crystal, system, functional, remark, result
Si dangling bond with two Si and one O back bonds near the Si(001)/HfSiO₄ interface, "0.6 Å into the Si from interface 2, the lower (001) face of Si against HfSiO4, total charge 0, reaction: Si-H + HF → Si-F + H2", RPBE, one path at one site in one model; an end point may not be fully relaxed; not checked against measurements, "reactant-state energy measured from the neutral passivated site and a gas-phase HF molecule at infinite separation 0.28 eV; E_final − [E(isolated neutral passivated site) + E(HF, gas)] -0.39 eV; E(separated products) − E(separated reactants) -0.92 eV"
"SiO₂ on strained Si₀.₇₅Ge₀.₂₅(110), lattice-matched in-plane to Si", "Si dangling bond (backed by three Si, a centre of the Pb family) near the interface, 0.7 Å into the Si0.75Ge0.25 from interface 2, total charge 0, reaction: Si-H + HF → Si-F + H2", HISS, one path at one site in one model; an end point may not be fully relaxed; the path dips below its start; not checked against measurements, reactant-state energy measured from the neutral passivated site and a gas-phase HF molecule at infinite separation 0.59 eV
SiO₂/Si(001) (model 3), "Si dangling bond (backed by three Si, a centre of the Pb family) near the interface, 0.9 Å into the Si from interface 1, total charge 0, reaction: Si-H + HF → Si-F + H2", RPBE, one path at one site in one model; not checked against measurements, reactant-state energy measured from the neutral passivated site and a gas-phase HF molecule at infinite separation 0.15 eV; transition-state energy relative to the isolated neutral passivated site and gas-phase HF 1.56 eV; E(separated products) − E(separated reactants) -0.76 eV